Formula, Case, Method, Remark, Cl-Sn distance at the transition state (a bond that the reaction forms) [Å], Si-F distance at the transition state (a bond that the reaction forms) [Å], Si-Cl distance at the transition state (a bond that the reaction breaks) [Å], F-Sn distance at the transition state (a bond that the reaction breaks) [Å], Lower bound on the transition state's imaginary frequency [cm-1]
fluorinated rutile SnO2(110) surface with F coverage of 9.3 nm⁻², "ligand transfer F* + SiHCl(CH3)2 → Cl* + SiHF(CH3)2, which hands Cl to a top Sn atom (originally bonded to 5 O and 1 F), cell area 1.29 nm²", r2SCAN+rVV10, sensitive to the slab's thickness, 2.56, 1.94, 2.39, 2.13, 141